First-principles data

According to HSE06 on r²SCAN+rVV10 geometries, (Sc, Nb) co-doped monoclinic Hf0.5Zr0.5O2 (P21/c) with 12.5% Sc and 12.5% Nb on the cation sites (zero external stress, random alloy modelled by one Hf12Zr12Sc4Nb4O64 SQS) (remark: not checked against measurements) has a highest filled level relative to the polar Pca21 phase's (aligned at the anions) of 0.01 eV and a lowest empty level relative to the polar Pca21 phase's (aligned at the anions) of -0.18 eV.
At the r²SCAN+rVV10 level, the reaction SiH2Cl* → SiH* + HCl(g) (elimination from an adsorbed fragment; the group's Cl leaves with one of its own H atoms) at two bonded surface atoms (Si-SiH2Cl and Si-H) on Si(110) surface with its remaining dangling bonds terminated by H (lateral cell area of 1.25 nm²) shows a Cl-H distance at the transition state (a bond that the reaction forms) of 1.49 Å, a Si-Cl distance at the transition state (a bond that the reaction breaks) of 2.91 Å, a Si-H distance at the transition state (a bond that the reaction breaks) of 1.74 Å and a lower bound on the transition state's imaginary frequency of 181 cm-1.
At the ωB97X-D3(BJ) level, gaseous Ti(tBu)Cl3⁺ (doublet, cation of: (tert-butyl)trichlorotitanium) (remark: the ion is at best metastable) shows a Ti-C distance (center to ligand) of 2.243 Å, a shortest Ti-Cl distance (center to ligand) of 2.129 Å, a longest Ti-Cl distance (center to ligand) of 2.146 Å, a smallest C-Ti-Cl angle of 103 degrees, a largest C-Ti-Cl angle of 119 degrees and a smallest Cl-Ti-Cl angle of 108 degrees.
At the B3LYP-D4/C-PCM level, the aqueous cleavage of the Si-H bond of Si(OH)-H on an edge of a ten-atom cage cut from silicon and capped with H, as on a (100) face (a cluster model of silicon) by HF (associative pathway, 3 additional explicit waters, etchant concentration 1 mol/L) (remark: this method missed its lab check) shows a Gibbs energy rise at 25 °C (between the two points that set ωB97M-V's barrier) of 80.5 kJ/mol.
At the transition-state theory on r²SCAN+rVV10 level, MoO2Cl2 adsorbed on a full inhibitor layer of butylphosphonic acid (bound by BuPO3H2 → PC4H10O3* + ½ H2; 5.4 per nm²), less one molecule per cell, on bare (110) face of tungsten (slab cell with a surface area of 1.48 nm²) (remark: not checked against measurements; it binds more strongly between the inhibitors; the adsorbed precursor is ionized, so this holds only at about one per cell; the reference layer relaxed to a lower form; with estimated vibrations) shows a Arrhenius activation energy of molecular desorption (400 °C) of 1.34 eV, a log10 of the prefactor of molecular desorption in s⁻¹ (400 °C) of 16.4, a log10 of the rate constant of molecular desorption in s⁻¹ (250 °C) of 3.5, a log10 of the rate constant of molecular desorption in s⁻¹ (400 °C) of 6.4 and a log10 of the rate constant of molecular desorption in s⁻¹ (550 °C) of 8.2.
According to PBEsol (partly with r²SCAN force constants) + T-matrix and Boltzmann transport, Er replacing In in GaInO4Zn [R3m, #160] (ordered model, q = 0, defect density 1e20 cm⁻³, orientational average) (remark: the same calculation in r2SCAN missed its lab check; the real, disordered material conducts heat much less well) has a lattice thermal conductivity at 200 K of 35.0 W/(m K), a lattice thermal conductivity at 400 K of 15.0 W/(m K) and a lattice thermal conductivity at 600 K of 9.52 W/(m K).
At the r²SCAN molecular dynamics level, one impact of a neutral 25 eV Ar atom on uncovered Cu(111) substrate (incident along the normal, on a line that passes 0.71 Å from Cu at the top and 1.90 Å from Cu at the top, slab at 0 K) (remark: one trajectory, not a mean) shows a kinetic energy of the atoms that stay (at the run's end, after 185 fs) of 7.15 eV, a gain in potential energy (at the run's end, after 185 fs) of 8.76 eV and an energy carried off by the damping that stands for the surrounding solid (at the run's end, after 185 fs) of 3.62 eV.
At the TASK on r²SCAN geometries level, InGaZnO4:Be (R3m, 11.1% substitution on the Zn site, [Be] = 1.4×10²¹ cm⁻³) (non-SOC calculation, crystal with distinct Ga and Zn layers, ordered array of charge-neutral dopants, undoped lattice constants from r2SCAN) (remark: not checked against measurements) shows a dopant scattering potential for electrons (rms matrix element times cell volume, between states 0.73 Å⁻¹ apart and 1.51 eV from the band edge) of 19 eV Å³.
According to HSE06 on r²SCAN geometries, an In atom (neighbours O at 2.04, 2.05, 2.05 and 2.12 Å; nearest metal Ga at 3.28 Å; 2.5 Å from the defect) at an O vacancy (charge +1; the missing O was bonded to 3 In and 1 Ga; nearest metals In at 1.9 Å, In at 2.3 Å, In at 2.5 Å, Ga at 2.8 Å and In at 3.8 Å) in a-In–Ga–Zn–O with cation ratio In:Ga:Zn = 3:2:1 (remark: not checked against measurements; a learned potential made the glass; it may ionize in a larger cell; this method's Ga and In couplings were 30 to 70% too small in two measured radicals; the isotropic part lacks core polarization; this form is never the stable one in HSE06) has an isotropic ¹¹⁵In hyperfine coupling of 257 MHz, a principal ¹¹⁵In hyperfine value (smallest in size) of 249 MHz, a principal ¹¹⁵In hyperfine value (middle in size) of 251 MHz and a principal ¹¹⁵In hyperfine value (largest in size) of 270 MHz.
According to r²SCAN, AsGa [F-43m, #216] (under uniaxial tension along [110], all other stress components relaxed) has a distance between the Ga-As neighbours that the load stretches most (at 27.5% tensile strain) of 2.755 Å, a distance between the Ga-As neighbours that the load stretches most (at 30% tensile strain) of 2.786 Å and a distance between the Ga-As neighbours that the load stretches most (at 32.5% tensile strain) of 2.808 Å.
At the rev-vdW-DF2 on r²SCAN+rVV10 geometries level, GaS monolayer, free-standing, with one top-side S point vacancy and one Pd atom (remark: the same calculation in r2SCAN+rVV10 missed its lab check) shows a binding energy (at its deepest site, against the free atom, positive if bound) of 4.47 eV, an energy relative to the free atom (at the transition state for passing through) of -1.66 eV, an energy relative to an adatom on the pristine sheet (at its deepest site) of -2.51 eV and an energy relative to an adatom on the pristine sheet (at the transition state for passing through) of 0.31 eV.
According to ωB97X-D3(BJ), gaseous Pt(acac)⁺ (singlet, cation of: (acetylacetonato)platinum) has a Hirshfeld charge on the Pt atom of 0.66 e and a Hirshfeld charge on the acetylacetonato ligand of 0.34 e.
According to r²SCAN, Be-substituted polar orthorhombic HfO2 with Be on 3.12% of cation sites and 1.56% of the O sites vacant to compensate it (zero external stress, random alloy modelled by one Hf31BeO63 SQS) (remark: not checked against measurements) has a lattice constant a of 5.248 Å, a lattice constant b of 5.045 Å and a lattice constant c of 5.049 Å.
At the HSE06 level, interstitial Pt in alpha-quartz O2Si [P3_221, #154] (at the energy minimum of the migration path) (remark: a rival form or path lies close; not checked against measurements) shows a relaxation volume (charge 0) of 25.6 Å³.
According to r²SCAN with half a core hole, an O atom (neighbours Ga at 1.90 Å (which has 6 O), Zn at 2.02 Å (4 O), In at 2.12 Å (5 O), In at 2.29 Å (6 O)) in a-In–Ga–Zn–O with cation ratio In:Ga:Zn = 2:1:1 (quenched, defect-free, sample ID 3, 1 eV broadening applied, energy calibrant: measured ZnO peak) (remark: not checked against measurements; a learned potential made the glass) has a peak cross-section of the O K-edge absorption (1st of 2 peaks) of 1.12 Mb and a peak cross-section of the O K-edge absorption (2nd of 2 peaks) of 0.94 Mb.
At the HSE06 level, Ga on Si's site in Si2CN4 [Aea2] (remark: not checked against measurements) shows a zero phonon line (electron capture at charge 0) of 5.19 eV, a relaxation energy (electron capture at charge 0) of 0.65 eV, a mean phonon energy (electron capture at charge 0) of 81 meV, a lower bound on the Huang Rhys factor (electron capture at charge 0) of 8.0, a classical barrier to nonradiative capture (electron capture at charge 0) of 7.90 eV and an emission peak if radiative (electron capture at charge 0) of 4.54 eV.
According to PBE0-D3(BJ)//ωB97X-D3(BJ), gaseous SiFI3 (name: fluorotriiodosilane) has a vertical ionization energy of 9.27 eV and an adiabatic ionization energy of 9.27 eV.
According to r²SCAN-D4//PBE0-D3(BJ), the gas-phase reaction AsH2Cl → AsH2 + Cl has a bond dissociation enthalpy at 298 K of 305.9 kJ/mol.
According to r²SCAN+rVV10//rev-vdW-DF2, cyclic C(CH)CHCHCHCH adsorbed on the Rh(111) surface (remark: the same calculation in rev-vdW-DF2 missed its lab check; the slab's lower magnetic state isn't used) has a formation energy (against CH4(g) and H2(g)) of 5.71 eV.
According to r²SCAN + T-matrix and Boltzmann transport, C on O's site in bixbyite In2O3 [Ia-3] (charge -1, 1 unpaired electron, no free-carrier scattering, 1e20 defects/cm³) (remark: this method missed its lab check on dopants that give free carriers; the defect's scattering is probably a little low; leaves out scattering by the defect's spin or reorientation; the change in the bonds probably reaches beyond the atoms calculated) has a reduction of the lattice thermal conductivity at 300 K of 10 % and an added thermal resistivity at 300 K of 8.5 m K/kW.
At the r²SCAN+rVV10//rev-vdW-DF2 level, the reaction CH3C(O)NCH2* + O* → CH3C(O)NCH* + OH* on the Ru(10-15) surface (remark: the same calculation in rev-vdW-DF2 missed its lab check) shows an activation barrier from the separately adsorbed reactants of 1.59 eV.
According to r²SCAN-D4//ωB97X-D3(BJ), gaseous ScCl3(PH3) (name: trichloro(phosphine)scandium) (remark: not checked against measurements) has a vertical ionization energy of 10.27 eV, an adiabatic ionization energy of 9.66 eV, a vertical electron affinity of 0.50 eV, an adiabatic electron affinity of 1.14 eV and an anion vertical detachment energy of 1.62 eV.
According to LC-ωPBE-D3(BJ)/SMD//B3LYP-D4, the aqueous cleavage of the Si-O bond of Si(OSiH3)(CH3)2-OSiH3 (a cluster model of a low-k organosilicate) by H3PO4 (3 further explicit waters, etchant at 1 mol/L, direct path with no adduct) (remark: this method missed its lab check) has a Gibbs energy barrier at 25 °C (largest rise from the reactants or any minimum reached first) of 91.7 kJ/mol and a log10 of the Eyring rate per bond in s⁻¹ (25 °C, 1 mol/L of etchant) of -3.3.
According to rev-vdW-DF2, oxygen ingress at the Al/Sc-terminated (111) face of Al3Sc (adsorbed oxygen at 10.3 atoms per nm² (9 per cell), only the most loosely bound atom below the surface, moving from its most favorable site at most 2.15 Å deep to the most favorable one between 2.15 and 4.3 Å deep) (remark: not checked against measurements; the layer reconstructs the surface, and other reconstructions may be lower) has an overall barrier (without zero-point energy) of 1.86 eV, a zero-point correction to the barrier of -0.04 eV and a rate prefactor (300 °C) of 1e+13 s⁻¹.
At the ωB97X-D3(BJ) level, gaseous W(OOSi(OSiH3)3)Cl4 shows a dipole moment of 3.32 D.
According to PBEsol, a Ta interstitial in Al3Ta [I4/mmm, #139] (Strukturbericht D0_22) (remark: not checked against measurements; its lowest form is Ta on Al's site plus Al interstitial) has an effective formation energy (stoichiometric crystal at 300 °C) of 5.27 eV and a binding energy (positive if they attract) (Ta on Al's site and Al interstitial) of 0.11 eV.
At the ωB97M-V/SMD//B3LYP-D4 level, transition state 1 in the aqueous-phase Si–O scission of the SiO2 model cluster SiF3-OSi(OH)3 by HCl (3 further explicit waters, etchant at 1 mol/L, its parts already together, associative path; at this point: Si-Cl forms and Si-O forms) shows a Si-O Wiberg bond order (bond to the leaving group) of 0.68, an intrinsic atomic orbital charge on the central Si of 1.92 e and an intrinsic atomic orbital charge on the leaving O of -1.02 e.
At the r²SCAN on HSE06 geometries level, Y replacing Al in corundum (Al2O3) (charge +1, spin 1/2, about C1 symmetry, nucleus: O with 4 Al at 1.84 to 1.98 Å, 2.71 Å from the atom with the most spin) (remark: in a test radical the isotropic part was over 25% off the all-electron value) shows an isotropic ¹⁷O hyperfine coupling a of -4.63 MHz and an axial ¹⁷O hyperfine coupling b (A∥ = a + 2b) of -6.18 MHz.
According to optB88-vdW//r²SCAN+rVV10, the reaction Mo(CO)6 → MoC6O6(NH2)* (in which the surface's Si-N bond parts, with what it took from the surface in brackets) at a full inhibitor layer of CF3COOH (bound by CF3COOH + NH2* → C2O2F3* + NH3; 3.4 per nm²), less one molecule per cell, on amorphous Si3N4 surface with 4.3 NH2 nm⁻² and 4.3 NH nm⁻² (slab cell with a surface area of 1.16 nm²) (remark: not checked against measurements; its edge-sharing tetrahedra may be unusually reactive; one patch of a glass that a learned potential made; the slab has a lower form) has a transition-state energy (relative to the separated reactants) of 1.41 eV, an activation barrier (from the adsorbed state) of 2.26 eV, a shift of the transition-state energy by the inhibitor (inhibited less uninhibited surface, each at its best site) of 0.51 eV and a reaction energy (from the separated reactants to the adsorbed products) of -0.34 eV.
At the RPBE//r²SCAN+rVV10 level, bis(dimethylamino)dimethylsilane adsorbed on bare (110) face of molybdenum (slab cell with a surface area of 1.12 nm²) (remark: not checked against measurements; crowded by its periodic images) shows a molecular adsorption energy (negative if bound) of 0.84 eV.
According to ωB97M-V//ωB97X-D3(BJ), the gas-phase ion-pair formation e⁻ + MoO2ClI → MoO2I⁺ + Cl⁻ + e⁻ (remark: not checked against measurements) has a thermochemical threshold energy at 0 K of 9.65 eV.
At the ωB97X-D3(BJ) level, gaseous tBu-amd (name: the neutral radical of the N,N'-di-tert-butylacetamidinato ligand) shows a least positive Hirshfeld charge on one CH3 group of 0.00 e, a most positive Hirshfeld charge on one CH3 group of 0.04 e, a least positive Hirshfeld charge on one C atom that bears no H of 0.03 e, a most positive Hirshfeld charge on one C atom that bears no H of 0.10 e, a least positive Hirshfeld charge on one N atom of -0.14 e and a most positive Hirshfeld charge on one N atom of -0.12 e.